Computed values

Crystal & Space group & System & Functional & Remark & Result \\
\hline
AgGaSSe & R3m & - & rev-vdW-DF2 & - & density of states N(E) averaged over approximately E_F ± 0.2 eV 0.386 states/eV per atom \\
Li2GeMoO6 & R-3 & at 8 GPa & HSE06@PBE & - & calculated energy gap 4.16 eV \\
ordered ZnSe0.25Te0.75 & P3m1 & - & SevenNet-l3i5 (machine-learned potential) & - & Hill shear modulus 19.25 GPa; modulus of elasticity (Hill average) 50.72 GPa; elastic stiffness coefficient c11 72.57 GPa; elastic stiffness coefficient c12 37.80 GPa; elastic stiffness coefficient c13 27.07 GPa; elastic stiffness coefficient c33 88.16 GPa \\
Y3Sc2AlN6 & P2/m & - & r2SCAN & - & lattice parameter a 5.767 angstrom; lattice constant b 3.287 angstrom; c 8.119 angstrom; calculated density 5.046 g cm⁻³; average distance from each atom to its closest neighbor 2.254 angstrom; β (conventional cell) 90.73 ° \\
ZnI2O6 & P21 & - & PBEsol & - & volume 14.2 Å3/atom \\
TiCo2Pd & P4mm & - & PBE & - & formation energy -0.17 eV atom⁻¹ \\
HfGe2SiO8 & C2/m & - & r2SCAN & - & CBM effective mass 0.37 m₀ \\
CdZnSn4O10 & Amm2 & +2% biaxial strain in the (010) plane & HSE06@PBE & - & calculated energy gap 2.31 eV \\
ordered FeSe0.5Te0.5 & P-6m2 & - & PBEsol & - & total magnetic moment per atom 0.83 μB per atom \\
Hf6S10TeSe & - & ultrathin sheet & HSE06 & - & conduction band minimum below the vacuum level 4.80 eV \\
BAl2As2Sb & P3m1 & - & PET-OMat-S (machine-learned potential) & without LO-TO splitting & top zone-centre optical mode 552 1/cm \\
Cs2Mn2Ge2O7 & P-31m & - & PBE+U & - & formation energy -1.99 eV atom⁻¹ \\
ZnCdV2O7 & C2/m & C2 order with 67% unlike pairs & PBE & - & calculated energy gap 2.16 eV \\
Li8VO6 & R-3 & +2% biaxial strain in the (0001) plane & PBE & - & maximum site-projected spin moment 0.974 Bohr magnetons; strain energy 3.992 meV/atom; half-trace of the in-plane stress tensor (compression negative) 4.127 GPa \\
SnSi11 & R3 & +1.5% biaxial strain in the (0001) plane & GFN1-xTB (tight binding) & - & calculated energy gap 0.40 eV \\
GeBiSbTe4 & R3m & +3% shear strain between [1-100] and [11-20] & rev-vdW-DF2 & - & strain energy 2.487 meV/atom; tangential stress 0.828 GPa \\